Computed values

Task: estimate the r²SCAN result for Dy2O2(SO4) [#15].
Answer: isochoric specific heat at 298 K 0.346 J/(g K)

Task: estimate the r²SCAN+rVV10 result for ordered MgTe0.75S0.25 [#25].
Answer: isochoric specific heat at 298 K 0.360 J/(g K)